With DFT-PBEsol, we obtain for intermetallic CoCu4In in No. 216 (-0.8% (001) biaxial strain) a magnetic moment of 0.18 μB/atom.

Calculations on K2PbMnV2O8 in P-3m1 with DFT-PBEsol yield a magnetic moment of 0.36 μB/atom.

Calculations on C26H12Br4FeO2S12 in C2/c (-2% biaxial strain in the (001) plane) with r2SCAN+D3(BJ) yield a magnetic moment of 0.09 μB/atom.

Calculations on the samarium manganese silicide SmMnSi in No. 129 with MS-B86bl (remark: doubtful) yield a magnetic moment of 1.30 μB/atom.